Compound  Space group  Method  Remark  ΔHf [eV/atom]
ordered Zn0.4Hg0.6Te  I-4m2, #119  r2SCAN+rVV10  doubtful: it includes the strain energy of another functional's geometry  -0.29
Mo-Ru-Cu-Rh compound Mo2Ru3Cu2Rh  Amm2, #38  PET-OMat-S (machine-learned potential)  -  0.06